Simulation summary

1. δ-WN (No. 187), uniaxial [1-100] strain of -0.8%: PBE softest optical mode frequency at q = 0 (negative if unstable) 454.4 cm^-1